Cr2SnSe5 [C2]
functional: r²SCAN+rVV10
formation energy: -0.7 eV atom⁻¹

LaHfSbO5 [Pca21, no. 29]
functional: r²SCAN+rVV10
formation energy: -3.0 eV atom⁻¹

MoFe [R-3m, no. 166]
functional: r2SCAN meta-GGA
formation energy: 0.1 eV atom⁻¹

CaLaMnNbO6 [P21, no. 4]
functional: r²SCAN+U
formation energy: -3.2 eV atom⁻¹

Cu2TiO5 [C2/c, no. 15]
functional: r2SCAN meta-GGA
formation energy: -1.5 eV atom⁻¹

Pb2ZrO5 [I4/mmm, no. 139]
functional: r²SCAN+rVV10
formation energy: -2.0 eV atom⁻¹

MgSn5N4 [P2/m, no. 10]
functional: r²SCAN+rVV10
formation energy: 0.1 eV atom⁻¹

LuMoO3 [Cmcm, no. 63]
functional: r2SCAN meta-GGA
formation energy: -2.8 eV atom⁻¹